Calculated properties

| crystal | space group | case | functional | lowest zone-center optical phonon frequency (negative if imaginary) [cm^-1] |
|---|---|---|---|---|
| HgS | P63mc | +1.5% biaxial strain in the (0001) plane | PET-MAD-S 1.6 (machine-learned potential) | 18.81 |